Simulation summary

Formula & Symmetry & System & Functional & Remark & Result \\
\hline
cubic strontium titanium oxide (SrTiO3) & Pm-3m & (100) surface plane, cubic perovskite structure, 15.6 Å slab, relaxed in the 1×1 cell, cut between atomic planes 1.95 Å apart, with Sr and O outermost on one side and Ti and O on the other & r2SCAN & in r2SCAN the structure is unstable, or nearly so, even before it's strained; may depend on the slab's thickness; may be a surface state & IP, Sr/O-terminated side 2.80 eV; IP, Ti/O-terminated side 5.55 eV \\
cubic lead(II) selenide (PbSe) & Fm-3m & (100) surface plane, 15.4 Å slab, relaxed in the 1×1 cell, cut between atomic planes 3.09 Å apart, with Pb and Se outermost on both sides & r2SCAN & may be a surface state & binding energy of the highest occupied state relative to the vacuum level 4.66 eV \\